Simulation summary

We ran DFT (PBEsol) on MgV64Si31C32 (No. 187) and found that its volume is 11.0 Å³/atom.